| Compound | Symmetry | Case | Method | Remark | Surface formation energy [J/m²] |
|---|---|---|---|---|---|
| (010)-oriented HfSn3O8 surface | Cmmm | slab thickness = 3.4 Å | PBE | - | 1.7 |
| ZrTiSi4 | P2/c | (001) surface, 4.3 Å film | vdW-DF-C09 | doubtful: it includes the strain energy of another functional's geometry | 2.2 |
| (11-20)-oriented Ga2AlSb3 surface | P3m1 | slab thickness = 8.8 Å | r2SCAN | - | 0.6 |
| β-MoGe2 | I4/mmm | (101) surface, 15.5 Å film | PBE | - | 1.5 |